Calculated properties

r2SCAN meta-GGA run on AlPdMgSc (F-43m) finished: bare intraband plasma frequency ħω_p = 1.99 eV, lowest plasmon excitation energy = 13.42 eV, interband absorption edge = 0.90 eV, localised surface plasmon Q factor (−ε1/ε2) for 633 nm light = 0.05, fraction of incident sunlight absorbed by an opaque specimen = 49 %, fraction of daylight transmitted by a 10-nm-thick film = 29 %
r2SCAN+rVV10 run on PtSrSb2 (P21/m) finished: bare intraband plasma frequency ħω_p = 4.30 eV, smallest principal Drude plasma energy ħω_p = 2.52 eV, lowest plasmon excitation energy = 13.05 eV, fraction of incident sunlight absorbed by an opaque specimen = 45 %, fraction of daylight transmitted by a 10-nm-thick film = 36 %, energy width ΔE of the hyperbolic window = 0.00 eV
r2SCAN meta-GGA run on Pd5YS (P4/mmm) finished: bare intraband plasma frequency ħω_p = 2.96 eV, smallest principal Drude plasma energy ħω_p = 2.87 eV, fraction of incident sunlight absorbed by an opaque specimen = 48 %, fraction of daylight transmitted by a 10-nm-thick film = 27 %, energy width ΔE of the hyperbolic window = 0.00 eV, ⟨ε2^inter⟩ (800–2500 nm) = 25
r2SCAN meta-GGA run on Y3RhPt2Zn2In (Amm2) finished: bare intraband plasma frequency ħω_p = 3.55 eV, smallest principal Drude plasma energy ħω_p = 2.92 eV, lowest plasmon excitation energy = 13.49 eV, localised surface plasmon Q factor (−ε1/ε2) for 633 nm light = 0.31, fraction of incident sunlight absorbed by an opaque specimen = 40 %, fraction of daylight transmitted by a 10-nm-thick film = 36 %
r2SCAN meta-GGA run on Ir3Sc2Y (P4/mmm) finished: bare intraband plasma frequency ħω_p = 5.17 eV, smallest principal Drude plasma energy ħω_p = 4.50 eV, lowest plasmon excitation energy = 12.49 eV, localised surface plasmon Q factor (−ε1/ε2) for 633 nm light = 0.80, fraction of incident sunlight absorbed by an opaque specimen = 37 %, fraction of daylight transmitted by a 10-nm-thick film = 41 %
r2SCAN meta-GGA run on Ru5Zr2GeSi2 (P4/mbm) finished: bare intraband plasma frequency ħω_p = 2.46 eV, smallest principal Drude plasma energy ħω_p = 1.10 eV, lowest plasmon excitation energy = 20.99 eV, fraction of incident sunlight absorbed by an opaque specimen = 50 %, fraction of daylight transmitted by a 10-nm-thick film = 23 %, energy width ΔE of the hyperbolic window = 0.37 eV
r2SCAN meta-GGA run on ZnRhHo (Pnma) finished: bare intraband plasma frequency ħω_p = 4.05 eV, smallest principal Drude plasma energy ħω_p = 3.12 eV, lowest plasmon excitation energy = 13.69 eV, localised surface plasmon Q factor (−ε1/ε2) for 633 nm light = 0.08, fraction of incident sunlight absorbed by an opaque specimen = 40 %, fraction of daylight transmitted by a 10-nm-thick film = 22 %
r2SCAN meta-GGA run on SnGa2Ir2RhY3 (Amm2) finished: bare intraband plasma frequency ħω_p = 3.47 eV, smallest principal Drude plasma energy ħω_p = 2.57 eV, lowest plasmon excitation energy = 15.10 eV, fraction of incident sunlight absorbed by an opaque specimen = 42 %, fraction of daylight transmitted by a 10-nm-thick film = 28 %, energy width ΔE of the hyperbolic window = 0.00 eV
r2SCAN meta-GGA run on Al4Pt3IrCa2 (P-4m2) finished: bare intraband plasma frequency ħω_p = 4.33 eV, smallest principal Drude plasma energy ħω_p = 3.76 eV, lowest plasmon excitation energy = 15.11 eV, localised surface plasmon Q factor (−ε1/ε2) for 633 nm light = 0.43, fraction of incident sunlight absorbed by an opaque specimen = 35 %, fraction of daylight transmitted by a 10-nm-thick film = 28 %
r2SCAN meta-GGA run on AlCo4Se8 (F-43m) finished: bare intraband plasma frequency ħω_p = 1.29 eV, lowest plasmon excitation energy = 20.42 eV, fraction of incident sunlight absorbed by an opaque specimen = 59 %, fraction of daylight transmitted by a 10-nm-thick film = 36 %, ⟨ε2^inter⟩ (800–2500 nm) = 13
r2SCAN meta-GGA run on Al3Ag6Sr2 (R-3c) finished: bare intraband plasma frequency ħω_p = 3.01 eV, smallest principal Drude plasma energy ħω_p = 2.86 eV, lowest plasmon excitation energy = 9.04 eV, localised surface plasmon Q factor (−ε1/ε2) for 633 nm light = 0.56, fraction of incident sunlight absorbed by an opaque specimen = 35 %, fraction of daylight transmitted by a 10-nm-thick film = 29 %
r2SCAN+rVV10 run on Sr3Y3MgS8 (R-3m) finished: bare intraband plasma frequency ħω_p = 2.49 eV, lowest plasmon excitation energy = 1.10 eV, above-plasmon transparency window width = 2.29 eV, fraction of incident sunlight absorbed by an opaque specimen = 78 %, fraction of daylight transmitted by a 10-nm-thick film = 94 %, energy width ΔE of the hyperbolic window = 0.00 eV
r2SCAN meta-GGA run on SnGaPt2 (Pnma) finished: bare intraband plasma frequency ħω_p = 5.60 eV, smallest principal Drude plasma energy ħω_p = 5.13 eV, lowest plasmon excitation energy = 15.71 eV, localised surface plasmon Q factor (−ε1/ε2) for 633 nm light = 0.43, fraction of incident sunlight absorbed by an opaque specimen = 36 %, fraction of daylight transmitted by a 10-nm-thick film = 32 %
r2SCAN meta-GGA run on LaAg2 (P6/mmm) finished: bare intraband plasma frequency ħω_p = 4.72 eV, smallest principal Drude plasma energy ħω_p = 3.97 eV, lowest plasmon excitation energy = 4.13 eV, above-plasmon transparency window width = 0.00 eV, localised surface plasmon Q factor (−ε1/ε2) for 633 nm light = 0.94, fraction of incident sunlight absorbed by an opaque specimen = 33 %
r2SCAN meta-GGA run on Ru2La3Ge7 (Cmmm) finished: bare intraband plasma frequency ħω_p = 3.08 eV, smallest principal Drude plasma energy ħω_p = 2.11 eV, lowest plasmon excitation energy = 15.34 eV, fraction of incident sunlight absorbed by an opaque specimen = 44 %, fraction of daylight transmitted by a 10-nm-thick film = 24 %, energy width ΔE of the hyperbolic window = 0.00 eV
r2SCAN meta-GGA run on ZnNiLa3 (C2/m) finished: bare intraband plasma frequency ħω_p = 2.16 eV, smallest principal Drude plasma energy ħω_p = 1.89 eV, lowest plasmon excitation energy = 11.23 eV, localised surface plasmon Q factor (−ε1/ε2) for 633 nm light = 0.25, fraction of incident sunlight absorbed by an opaque specimen = 35 %, fraction of daylight transmitted by a 10-nm-thick film = 18 %
r2SCAN meta-GGA run on Sn2GaBa2 (Amm2) finished: bare intraband plasma frequency ħω_p = 3.77 eV, smallest principal Drude plasma energy ħω_p = 1.89 eV, lowest plasmon excitation energy = 10.11 eV, localised surface plasmon Q factor (−ε1/ε2) for 633 nm light = 0.17, fraction of incident sunlight absorbed by an opaque specimen = 51 %, fraction of daylight transmitted by a 10-nm-thick film = 42 %
r2SCAN meta-GGA run on Y8As4P3S (R-3m) finished: bare intraband plasma frequency ħω_p = 3.03 eV, lowest plasmon excitation energy = 0.89 eV, above-plasmon transparency window width = 0.39 eV, fraction of incident sunlight absorbed by an opaque specimen = 65 %, fraction of daylight transmitted by a 10-nm-thick film = 41 %, energy width ΔE of the hyperbolic window = 0.00 eV
r2SCAN meta-GGA run on Pt3RhCa2Sb4 (P-4m2) finished: bare intraband plasma frequency ħω_p = 3.92 eV, smallest principal Drude plasma energy ħω_p = 3.05 eV, lowest plasmon excitation energy = 13.83 eV, localised surface plasmon Q factor (−ε1/ε2) for 633 nm light = 0.38, fraction of incident sunlight absorbed by an opaque specimen = 43 %, fraction of daylight transmitted by a 10-nm-thick film = 42 %
r2SCAN meta-GGA run on Au4LaSr (Immm) finished: bare intraband plasma frequency ħω_p = 4.38 eV, smallest principal Drude plasma energy ħω_p = 3.71 eV, lowest plasmon excitation energy = 8.54 eV, localised surface plasmon Q factor (−ε1/ε2) for 633 nm light = 0.46, fraction of incident sunlight absorbed by an opaque specimen = 42 %, fraction of daylight transmitted by a 10-nm-thick film = 43 %
r2SCAN meta-GGA run on AgSr2Si3 (Fmmm) finished: bare intraband plasma frequency ħω_p = 1.55 eV, smallest principal Drude plasma energy ħω_p = 1.23 eV, lowest plasmon excitation energy = 12.73 eV, fraction of incident sunlight absorbed by an opaque specimen = 60 %, fraction of daylight transmitted by a 10-nm-thick film = 31 %, energy width ΔE of the hyperbolic window = 0.00 eV
r2SCAN meta-GGA run on Mg2TiSn (P4/mmm) finished: bare intraband plasma frequency ħω_p = 2.49 eV, lowest plasmon excitation energy = 13.79 eV, fraction of incident sunlight absorbed by an opaque specimen = 48 %, fraction of daylight transmitted by a 10-nm-thick film = 22 %, ⟨ε2^inter⟩ (800–2500 nm) = 19
r2SCAN meta-GGA run on GaV8C4 (C2/m) finished: bare intraband plasma frequency ħω_p = 2.37 eV, smallest principal Drude plasma energy ħω_p = 1.90 eV, fraction of incident sunlight absorbed by an opaque specimen = 42 %, fraction of daylight transmitted by a 10-nm-thick film = 21 %, ⟨ε2^inter⟩ (800–2500 nm) = 43
r2SCAN meta-GGA run on AlPd6Sr2Si (C2/m) finished: bare intraband plasma frequency ħω_p = 3.37 eV, smallest principal Drude plasma energy ħω_p = 3.02 eV, fraction of incident sunlight absorbed by an opaque specimen = 45 %, fraction of daylight transmitted by a 10-nm-thick film = 28 %, energy width ΔE of the hyperbolic window = 0.00 eV, ⟨ε2^inter⟩ (800–2500 nm) = 25
r2SCAN meta-GGA run on RuNiMoW (Pmmm) finished: bare intraband plasma frequency ħω_p = 6.16 eV, smallest principal Drude plasma energy ħω_p = 6.00 eV, lowest plasmon excitation energy = 9.97 eV, localised surface plasmon Q factor (−ε1/ε2) for 633 nm light = 0.04, fraction of incident sunlight absorbed by an opaque specimen = 33 %, fraction of daylight transmitted by a 10-nm-thick film = 11 %
r2SCAN meta-GGA run on V2TaC2 (R-3m) finished: bare intraband plasma frequency ħω_p = 4.81 eV, smallest principal Drude plasma energy ħω_p = 4.74 eV, lowest plasmon excitation energy = 10.38 eV, fraction of incident sunlight absorbed by an opaque specimen = 42 %, fraction of daylight transmitted by a 10-nm-thick film = 21 %, energy width ΔE of the hyperbolic window = 0.00 eV
r2SCAN meta-GGA run on Zn4Mg4Ba (P42/nmc) finished: bare intraband plasma frequency ħω_p = 4.04 eV, smallest principal Drude plasma energy ħω_p = 3.48 eV, lowest plasmon excitation energy = 10.47 eV, localised surface plasmon Q factor (−ε1/ε2) for 633 nm light = 0.52, fraction of incident sunlight absorbed by an opaque specimen = 29 %, fraction of daylight transmitted by a 10-nm-thick film = 22 %
r2SCAN meta-GGA run on AlCoRh2 (P4/mmm) finished: bare intraband plasma frequency ħω_p = 4.79 eV, smallest principal Drude plasma energy ħω_p = 4.03 eV, lowest plasmon excitation energy = 18.35 eV, fraction of incident sunlight absorbed by an opaque specimen = 41 %, fraction of daylight transmitted by a 10-nm-thick film = 19 %, energy width ΔE of the hyperbolic window = 0.00 eV
r2SCAN meta-GGA run on Sc10Ge3As3 (P-62m) finished: bare intraband plasma frequency ħω_p = 2.04 eV, lowest plasmon excitation energy = 16.35 eV, fraction of incident sunlight absorbed by an opaque specimen = 53 %, fraction of daylight transmitted by a 10-nm-thick film = 31 %, energy width ΔE of the hyperbolic window = 0.00 eV, ⟨ε2^inter⟩ (800–2500 nm) = 21
r2SCAN meta-GGA run on MnB4 (Immm) finished: bare intraband plasma frequency ħω_p = 2.63 eV, smallest principal Drude plasma energy ħω_p = 1.54 eV, fraction of incident sunlight absorbed by an opaque specimen = 58 %, fraction of daylight transmitted by a 10-nm-thick film = 32 %, energy width ΔE of the hyperbolic window = 0.01 eV, ⟨ε2^inter⟩ (800–2500 nm) = 11
r2SCAN meta-GGA run on Sn2Ti8C3N3 (P-3m1) finished: bare intraband plasma frequency ħω_p = 3.05 eV, smallest principal Drude plasma energy ħω_p = 2.02 eV, lowest plasmon excitation energy = 14.18 eV, localised surface plasmon Q factor (−ε1/ε2) for 633 nm light = 0.17, fraction of incident sunlight absorbed by an opaque specimen = 42 %, fraction of daylight transmitted by a 10-nm-thick film = 25 %
r2SCAN meta-GGA run on Sc6Pd5Si (Cmmm) finished: bare intraband plasma frequency ħω_p = 4.05 eV, smallest principal Drude plasma energy ħω_p = 3.77 eV, lowest plasmon excitation energy = 12.17 eV, localised surface plasmon Q factor (−ε1/ε2) for 633 nm light = 0.57, fraction of incident sunlight absorbed by an opaque specimen = 41 %, fraction of daylight transmitted by a 10-nm-thick film = 54 %